DFT results

Within RPBE-D3//r2SCAN+rVV10, Ta(NMe2)5 adsorbed on α-cristobalite SiO2(101) with 4.9 Si-CH3 per nm² (coverage 0.61 per nm², intact) (remark: not checked against measurements) is found to have an adsorption energy (negative if bound) of -0.65 eV.